{"formula": "CaYGa4", "sg": "P6/mmm, no. 191", "xc": "r2SCAN", "number of 4d electrons per yttrium atom in filled states": 1.9, "yttrium 4d band centre (filled states only, Fermi level at zero) [eV]": -2.23, "number of 4s electrons per gallium atom in filled states": 1.0, "gallium 4s band centre (filled states only, Fermi level at zero) [eV]": -7.06, "number of 4p electrons per gallium atom in filled states": 2.5, "gallium 4p band centre (filled states only, Fermi level at zero) [eV]": -2.63}
{"formula": "Ca2Mg3Si4", "sg": "C2/m, no. 12", "xc": "r2SCAN", "number of 3p electrons per silicon atom in filled states": 3.9, "silicon 3p band centre (filled states only, Fermi level at zero) [eV]": -3.17}